Computed values

We ran r2SCAN with spin–orbit coupling on monoclinic ScTaS₄ [P2/m, No. 10] (remark: The undoped crystal's own electrons and holes change the coefficient by 10 μV/K or more up to 10¹⁸ per cm³ at 300 K, up to 10¹⁹ at 600 K and up to 10²⁰ at 900 K, and the second set's often at heavier doping and lower temperature too. Those values, of which some even have their sign reversed, hang on the gap, and on giving electrons and holes the same relaxation time. r2SCAN usually makes a gap too narrow. HSE06 gives these bands a gap of 0.70 eV) and found that its ni at 300 K is 9.7e+16 cm^-3, its ni at 600 K is 6.3e+18 cm^-3 and its ni at 900 K is 3.3e+19 cm^-3. We ran r2SCAN with spin–orbit coupling on alpha-germanium(II) selenide [Pnma, No. 62] (remark: The undoped crystal's own electrons and holes change the coefficient by 10 μV/K or more up to 10¹⁸ per cm³ at 900 K, and the second set's often at heavier doping and lower temperature too. Those values hang on the gap, and on giving electrons and holes the same relaxation time. r2SCAN usually makes a gap too narrow. HSE06 gives these bands a gap of 1.34 eV) and found that its ni at 600 K is 3.6e+15 cm^-3 and its ni at 900 K is 2.3e+17 cm^-3.